Computed values

Crystal & Symmetry & System & Method & Remark & Result & experimental value \\
\hline
orthorhombic Ag$_{2}$GeS$_{3}$ & Cmc2$_{1}$ & - & r2SCAN, of the electrons alone, at long wavelengths & - & birefringence 0.146; refractive index 2.688 & - \\
rhombohedral Tl$_{2}$ScSe$_{2}$ & R-3m & - & DFT-PBE & - & mass density 7.30 g/cm3; energy relative to competing phases 46 meV atom⁻¹; E$_{coh}$ per atom 3.64 eV per atom; density of states at the Fermi level 0.33 per eV per atom & - \\
cubic ScNb$_{3}$H$_{8}$ & Pm-3m & - & DFT-PBEsol & - & intrinsic resistivity at 300 K 28.9 μΩ-cm & - \\
rhombohedral Cd$_{3}$S$_{2}$Br$_{2}$ & R-3m & - & HSE06+D3 & - & computed E$_{g}$ 2.23 eV & - \\
pseudobrookite magnesium dititanate & - & - & r2SCAN with independent particles and HSE06's gap, where absorption reaches 1 per μm & by direct transitions alone, 0.14 eV above the indirect gap & absorption onset (α = 1 μm⁻¹) 4.62 eV & - \\
rhombohedral Zr$_{3}$P$_{2}$Te & R-3m & wavelength: 633, thickness: 10 & PBEsol, for the best-conducting or the mean polarisation & above a zero of ε1 at 2.31 eV that is too damped to count & lowest plasmon energy (best-conducting or mean polarization) 18.27 eV & - \\
monoclinic LiLa$_{2}$TaO$_{6}$ & P2$_{1}$/c & - & DFT-r2SCAN & - & off-diagonal share of the lattice thermal conductivity at room temperature from r2SCAN Boltzmann transport 23 %; lattice thermal conductivity anisotropy κ$_{max}$/κ$_{min}$ at room temperature (r2SCAN) 1.4; lattice thermal conductivity along the least conductive direction at room temperature (r2SCAN) 1.73 W/(m·K); average frequency-normalised phonon broadening at room temperature at the r2SCAN level 4.9 %; LTC in the direction of easiest heat flow at room temperature from the phonon Boltzmann equation at the r2SCAN level 2.42 W/(m·K); MFP below which phonons contribute 50% of κ$_{lat}$ at room temperature (r²SCAN, BTE) 19.4 nm & - \\
cubic MgIrSn & F-43m & - & DFT-PBEsol & - & compression modulus 114 GPa & - \\
Lu$_{2}$SnC MAX phase & - & - & DFT-r2SCAN & - & ΔH$_{f}$ -0.72 eV per atom & - \\
tetragonal LiMg$_{8}$Ag$_{7}$Sb$_{8}$ & I-4m2 & - & LAK & - & mass density 5.63 g/cm3 & - \\
SrHg2Ge2 & I4/mmm & - & DFT-r2SCAN & - & volume per atom 24.6 Å^3/atom & - \\
tetragonal Zr$_{4}$CuP & P4/mcc & - & DFT-r2SCAN & - & volume per atom 18.9 Å^3/atom & - \\
CsInTeCl6 & F-43m & - & rev-vdW-DF2 & - & volume per atom 29.9 Å^3/atom & - \\
SiCH2Br2 & C2/m & - & r2SCAN+rVV10 & - & ΔH$_{f}$ -0.48 eV per atom & - \\
tetragonal RbBa$_{2}$Nb$_{3}$O$_{10}$ & P4/mmm & - & DFT-r2SCAN & without LO-TO splitting & highest phonon wavenumber at q = 0 (without LO–TO splitting) 952 cm⁻¹ & - \\
arsenopyrite-type OsAsS & - & - & DFT-PBEsol & - & mass density 10.19 g/cm3 & density 10.07 g/cm³ (arsenopyrite type, 298 K, X-ray density) \\
tetragonal CsZnTaTe$_{4}$ & I-4 & - & DFT-r2SCAN & - & mass density 5.41 g/cm3; energy relative to competing phases 30 meV atom⁻¹; E$_{coh}$ per atom 3.41 eV per atom & - \\
Nb$_{2}$CS MAX phase & P6$_{3}$/mmc & - & linear response in PBEsol & - & electron-phonon interaction constant λ 0.64 & - \\
rhombohedral LaYBi$_{2}$ & R-3m & - & DFT-PBEsol & - & ρ$_{el}$-ph (T = 300 K, lowest-resistivity direction) 27.11 μΩ-cm; ρ$_{max}$/ρ$_{min}$ over crystal directions 1.02; resistivity due to phonon scattering at 77 K, calculated with Ziman's formula 5.26 μΩ-cm; phonon-limited TCR at room temperature 0.35 % per K; Drude relaxation time at room temperature 38.6 fs; DFT-PBEsol intraband plasma frequency 2.15 eV & - \\
BaCN2 & R-3m & - & r2SCAN+rVV10 & - & mass density 3.65 g/cm3; E$_{coh}$ per atom 5.83 eV per atom & BaCN2 (orthorhombic, Pn21a or Pnma): density 3.11 g/cm³ (single crystal, X-ray density, X-ray diffraction) \\
orthorhombic scandium oxybromide & Pmmn & - & r2SCAN+D4 & - & ΔH$_{f}$ -3.08 eV per atom & - \\
monoclinic AgCdGaTe$_{3}$ & Cm & - & r2SCAN with spin-orbit coupling & - & r2SCAN Rashba coefficient α$_{R}$ at the CBM 0.85 eV Å; r²SCAN single-axis weight of the spin polarisation at the bottom of the conduction band 86 %; overall uniaxial spin fraction at the conduction band minimum in r²SCAN 85 %; valley splitting at the valence band maximum (r2SCAN) 0.000 meV & - \\
tetragonal Cs$_{3}$CdBr$_{5}$ & I4/mcm & - & r2SCAN+rVV10 & - & ΔH$_{f}$ -1.74 eV per atom & - \\
orthorhombic Zn$_{2}$NBr & Pna2$_{1}$ & - & r2SCAN+rVV10 & - & lowest optical phonon frequency ω$_{opt}$(Γ) 27 cm⁻¹; ω$_{max}$(Γ) with LO–TO splitting 749 cm⁻¹; mean polar phonon frequency 76 cm⁻¹ & - \\